Formula; Case; Method; Remark; ΔE_B(Zr 3d) relative to ZrF4 vapor (solid referred to the Fermi level, vapor to the vacuum level) [eV]
TiN(001)/amorphous ZrO2/TiN(001) with an excess of 5.2 O atoms nm⁻²; "Zr atom (bonded to 6 O at 2.08 to 2.25 Å and 1 N at 2.72 Å; 1.9 Å from the defect's centre; 2.7 Å into the amorphous ZrO2 from the electrode's outer plane) at an O vacancy (2.0 Å into the amorphous ZrO2 from the electrode's outer plane) in a stack"; r2SCAN ΔSCF; "atoms' shifts narrowly missed their lab check; one small model of the interface; includes a wider rearrangement of the stack; atoms move off their sites; the defect has rebonded away from its first site; a final state screened by an electron from the metal, up to 1 eV under the poorly screened one; the oxide's binding energies are probably too high"; -8.96